DFT results

| Formula | System | Functional | Remark | C_Q (e²qQ/h) of ¹¹⁵In [MHz] |
|---|---|---|---|---|
| InGaZnO<sub>4</sub> in a low-density amorphous state at 5.24 g/cm³ | In atom (bonded to 5 O; 3.91 Å from the defect) at interstitial H (charge -1; as H on metal; nearest metals Zn at 1.8 Å, In at 1.9 Å, In at 2.8 Å, Ga at 2.8 Å and In at 3.1 Å) | HSE06 on r2SCAN geometries | such values missed their lab check, which had only other elements; a learned potential made the glass; usually not the lowest form at this charge | 272 |